Simulation summary

Q: What does r2SCAN on HSE06 geometries give for the (Cd_Ga + Si_Ga) complex in alpha-GaN (charge +1, spin 1/2, about C1 symmetry, nucleus: Ga with 4 N at 1.93 to 1.95 Å, 1.95 Å from the atom with the most spin, the higher in isotropic coupling's size of 2 such) (remark: the isotropic part lacks core polarization; in a test radical the isotropic part was over 25% off the all-electron value)?
A: The ⁶⁹Ga isotropic hyperfine coupling is -73.0 MHz and the ⁶⁹Ga anisotropic hyperfine parameter b (A∥ = a + 2b) is 1.73 MHz.